Calculated properties

The reaction MoF6 → MoF5* + F* at a full inhibitor layer of trimethoxy(propyl)silane (bound by Si(nPr)(OMe)3 + H* → SiC5H13O2* + CH4O; 2.8 per nm²) on amorphous SiO2 with 4.1 OH per nm² (1.45 nm² cell) was studied in r²SCAN+rVV10 (remark: an inhibitor lifts off the surface, over an unknown barrier; an unconfirmed saddle; includes a rearrangement of the surface; one patch of a glass that a learned potential made; the slab has a lower form), where its Bader net atomic charge of the reacting O at the saddle point equals -1.58 e, its Bader net atomic charge of the reacting Si at the saddle point equals 3.34 e, its Bader net atomic charge of the reacting Mo at the saddle point equals 3.18 e and its Bader net atomic charge of the reacting F at the saddle point equals -0.67 e.
Within r²SCAN+rVV10, the reaction O-H* + MoCl5 → O-MoCl4* + HCl at a full inhibitor layer of (dimethylamino)dimethyl(octyl)silane (bound by SiMe2(nOct)(NMe2) + H* → SiC10H23* + C2H7N; 2.7 per nm²), less one molecule per cell, on OH-terminated amorphous Al2O3 (7.2 OH nm⁻²) (1.11 nm² cell) (remark: energies may be too low, as the slab itself rearranged; one patch of a glass that a learned potential made; the slab has a lower form) is found to have a Bader net atomic charge of the reacting O at the saddle point of -1.26 e, a Bader net atomic charge of the reacting H at the saddle point of 0.49 e, a Bader net atomic charge of the reacting Mo at the saddle point of 2.20 e and a Bader net atomic charge of the reacting Cl at the saddle point of -0.50 e.